Computed values

When 1T-ferrous chloride is calculated with r2SCAN+rVV10, the mean density of states in a window of roughly ±0.4 eV centred on EF is 0.674 states/eV per atom and the largest local magnetic moment (spin contribution) is 3.607 μB. In the lab, FeCl2 (hexagonal, R-3m) shows an ordered moment of 4.4 μB (for Fe, neutron diffraction).

When In3Al3N4As2 [P3m1] (-0.75% biaxial strain in the (0001) plane) is calculated with r²SCAN, the mean density of states in a window of roughly ±0.4 eV centred on EF is 0.057 states/eV per atom, the total energy per atom referenced to zero strain is 1.501 meV/atom and the half-trace of the in-plane stress tensor (compression negative) is -1.683 GPa.

We ran PBE on Mn3S2Se [I-4m2] (no spin) and found that its mean density of states in a window of roughly ±0.4 eV centred on EF is 1.113 states/eV per atom and its energy relative to the FM-initialized state is 537.1 meV per Mn atom.

When CdFeSe2 [Cm, #8] is calculated with PBEsol (remark: doubtful), the mean density of states in a window of roughly ±0.4 eV centred on EF is 0.745 states/eV per atom.

We ran r²SCAN on Ge7Ni6Pd2Si [Pm, #6] (-1% biaxial strain in the (001) plane) and found that its mean density of states in a window of roughly ±0.4 eV centred on EF is 0.301 states/eV per atom, its total energy per atom referenced to zero strain is 2.344 meV/atom and its half-trace of the in-plane stress tensor (compression negative) is -2.416 GPa.

When S3Se5Ta2W2 [P3m1, #156] is calculated with vdW-DF-cx, the mean density of states in a window of roughly ±0.4 eV centred on EF is 0.346 states/eV per atom.

We ran PBE+D3 on CsS2O6 [Fd-3m] and found that its mean density of states in a window of roughly ±0.4 eV centred on EF is 0.056 states/eV per atom.

We ran LDA on Al6Cu3Mn2Re [C2/m, #12] (+4.5% uniaxial strain along [001]) and found that its mean density of states in a window of roughly ±0.4 eV centred on EF is 0.528 states/eV per atom, its spin polarisation in the vicinity of the Fermi level is -17.85 % and its largest local magnetic moment (spin contribution) is 2.402 μB.

When TlTe [I4/mcm] (+1% biaxial strain in the (100) plane) is calculated with r²SCAN (remark: doubtful), the mean density of states in a window of roughly ±0.4 eV centred on EF is 0.243 states/eV per atom.

When Cu3Sn4O12 [Im-3] is calculated with r2SCAN+rVV10, the mean density of states in a window of roughly ±0.4 eV centred on EF is 0.228 states/eV per atom, the spin polarisation in the vicinity of the Fermi level is 88.73 % and the largest local magnetic moment (spin contribution) is 0.227 μB.

We ran PBEsol on thiospinel copper thiochromite (started as Fd-3m) and found that its mean density of states in a window of roughly ±0.4 eV centred on EF is 0.414 states/eV per atom, its spin polarisation in the vicinity of the Fermi level is 81.48 % and its largest local magnetic moment (spin contribution) is 2.645 μB.

We ran PBE on Co3NiSi8 [Pm-3m] (remark: doubtful) and found that its mean density of states in a window of roughly ±0.4 eV centred on EF is 0.292 states/eV per atom.

We ran PBE on In3Al3N4P2 [P3m1] (at 9 GPa) and found that its mean density of states in a window of roughly ±0.4 eV centred on EF is 0.098 states/eV per atom.

When NbO8TiV2 [Pm, #6] is calculated with WC, the mean density of states in a window of roughly ±0.4 eV centred on EF is 0.389 states/eV per atom, the spin polarisation in the vicinity of the Fermi level is 86.00 % and the largest local magnetic moment (spin contribution) is 1.374 μB.

When LaAl3C3 [P63/mmc] (at 9 GPa) is calculated with r²SCAN, the mean density of states in a window of roughly ±0.4 eV centred on EF is 0.144 states/eV per atom.

When CoRh [P-3m1, #164] (+1% uniaxial strain along [11-20]) is calculated with PBEsol, the mean density of states in a window of roughly ±0.4 eV centred on EF is 1.263 states/eV per atom and the largest local magnetic moment (spin contribution) is 1.762 μB.